Calculated properties

K₀.₅Ag₀.₅NbO₃–KSbO₃ heterointerface on SrTiO₃(001) by a dielectric-dependent hybrid with spin–orbit coupling (remark: this method failed a lab check: barrier for electrons) => conduction band lineup (KSbO₃ measured from K₀.₅Ag₀.₅NbO₃) -2.04 eV
KSbO₃–Ba₀.₅Pb₀.₅TiO₃ heterointerface on SrTiO₃(001) by a dielectric-dependent hybrid with spin–orbit coupling (remark: this method failed a lab check: barrier for electrons) => conduction band lineup (Ba₀.₅Pb₀.₅TiO₃ measured from KSbO₃) 2.55 eV
CdS/Cd0.4375Mg0.5625Se on InP(001) by HSE06 with spin–orbit coupling => conduction band lineup (Cd₀.₄₃₇₅Mg₀.₅₆₂₅Se measured from CdS) 0.558 eV, valence band lineup (CdS measured from Cd₀.₄₃₇₅Mg₀.₅₆₂₅Se) -0.199 eV, theoretical band gap of CdS 2.09 eV, theoretical band gap of Cd₀.₄₃₇₅Mg₀.₅₆₂₅Se 2.45 eV
CdS0.8125Se0.1875/MgS0.8125Se0.1875 on InP(001) by HSE06 with spin–orbit coupling => conduction band lineup (MgS₀.₈₁₂₅Se₀.₁₈₇₅ measured from CdS₀.₈₁₂₅Se₀.₁₈₇₅) 1.39 eV, valence band lineup (CdS₀.₈₁₂₅Se₀.₁₈₇₅ measured from MgS₀.₈₁₂₅Se₀.₁₈₇₅) 0.687 eV, theoretical band gap of CdS₀.₈₁₂₅Se₀.₁₈₇₅ 1.90 eV, theoretical band gap of MgS₀.₈₁₂₅Se₀.₁₈₇₅ 3.98 eV
In0.25Al0.6875Ga0.0625As/Al0.0625Ga0.9375As0.625P0.375 on GaAs(001) by HSE06 with spin–orbit coupling => conduction band lineup (Al₀.₀₆₂₅Ga₀.₉₃₇₅As₀.₆₂₅P₀.₃₇₅ measured from In₀.₂₅Al₀.₆₈₇₅Ga₀.₀₆₂₅As) 0.0218 eV, valence band lineup (In₀.₂₅Al₀.₆₈₇₅Ga₀.₀₆₂₅As measured from Al₀.₀₆₂₅Ga₀.₉₃₇₅As₀.₆₂₅P₀.₃₇₅) -0.145 eV, theoretical band gap of In₀.₂₅Al₀.₆₈₇₅Ga₀.₀₆₂₅As 1.79 eV, theoretical band gap of Al₀.₀₆₂₅Ga₀.₉₃₇₅As₀.₆₂₅P₀.₃₇₅ 1.67 eV
Al0.0625Ga0.9375As0.1875Sb0.8125/In0.75Ga0.25As on InP(001) by HSE06 with spin–orbit coupling => conduction band lineup (In₀.₇₅Ga₀.₂₅As measured from Al₀.₀₆₂₅Ga₀.₉₃₇₅As₀.₁₈₇₅Sb₀.₈₁₂₅) -0.842 eV, valence band lineup (Al₀.₀₆₂₅Ga₀.₉₃₇₅As₀.₁₈₇₅Sb₀.₈₁₂₅ measured from In₀.₇₅Ga₀.₂₅As) 0.597 eV, theoretical band gap of Al₀.₀₆₂₅Ga₀.₉₃₇₅As₀.₁₈₇₅Sb₀.₈₁₂₅ 0.694 eV, theoretical band gap of In₀.₇₅Ga₀.₂₅As 0.448 eV
GaP–AlAs heterointerface on GaAs₀.₇₅P₀.₂₅(001) by HSE06 with spin–orbit coupling => conduction band lineup (AlAs measured from GaP) -0.0568 eV, valence band lineup (GaP measured from AlAs) 0.190 eV, theoretical band gap of GaP 1.76 eV, theoretical band gap of AlAs 1.89 eV
GaSb–In₀.₅Ga₀.₅As₀.₄₃₇₅Sb₀.₅₆₂₅ heterointerface on GaSb(001) by HSE06 with spin–orbit coupling => conduction band lineup (In₀.₅Ga₀.₅As₀.₄₃₇₅Sb₀.₅₆₂₅ measured from GaSb) -0.470 eV, valence band lineup (GaSb measured from In₀.₅Ga₀.₅As₀.₄₃₇₅Sb₀.₅₆₂₅) 0.186 eV, theoretical band gap of GaSb 0.589 eV, theoretical band gap of In₀.₅Ga₀.₅As₀.₄₃₇₅Sb₀.₅₆₂₅ 0.305 eV